When an Ag(Zn) center (site 3 of 3) in Zn3Mg2O5 (Cm, #8) (substitution level 1/9) is calculated with MACE-MPA-0 (machine-learned potential), the substitution energy is 3.27 eV.

When the (11-20) face of Al3P2As (P3m1, #156) (3.9-Å-thick slab) is calculated with PBE, the electron affinity is 3.76 eV.

We ran PBE on a C(N) center (site 1 of 6) in Al5GaN6 (Cm, #8) (doped with 5.56% carbon) and found that its lattice constant a is 11.54 Å, its lattice constant b is 3.163 Å, its lattice constant c is 7.413 Å, its mean distance from the doped site to its 4 nearest neighbours is 1.965 Å and its change in volume per atom is 1.013 %.

When the (010) surface of Mg2HgZnSe4 (Cm) (4.2 Å film) is calculated with PBEsol, the electron affinity is 3.73 eV.

When a neutral H interstitial in GeSb2S4 (R3m) (28-atom cell) is calculated with rev-vdW-DF2, the largest shift of a host atom is 0.283 Å.

We ran PBE on Y6TaNbO14 (C2/m) and found that its mean distance from Ta to its 6 nearest neighbours is 1.993 Å and its mean distance from Nb to its 6 nearest neighbours is 1.990 Å.

When TaAg2CuSe4 (P-42m, #111) is calculated with PET-OMat-S (machine-learned potential), the shear modulus (Hill average) is 13.06 GPa, the Young's modulus (Hill average) is 33.50 GPa and the highest zone-centre vibration of the computed cell is 250.7 cm⁻¹.

We ran PBEsol on full-Heusler Co2FeSi (remark: doubtful) and found that its density of states within about 0.2 eV of the Fermi level is 0.873 states/eV per atom and its spin polarisation near the Fermi level is -57.20 %.

When the (110) face of AlCuCoTi (Pmm2, #25) (4.4-Å-thick slab) is calculated with LDA, the density of states within about 0.2 eV of the Fermi level is 1.019 states/eV per atom.

When the (10-10) surface of Sc2YN3 (P-3m1) (11.3 Å film) is calculated with PBE, the density of states within about 0.2 eV of the Fermi level is 0.315 states/eV per atom.

We ran PET-MAD-S 1.6+D3(BJ) (machine-learned potential) on CdMgCs2Br6 (P-3m1, #164) and found that its bulk modulus is 16 GPa.

We ran optB88-vdW on the (001) surface of Hf2ZrC3 (Immm) (19.8 Å film) (remark: doubtful: it includes the strain energy of another functional's geometry) and found that its surface energy is 3.83 J/m2.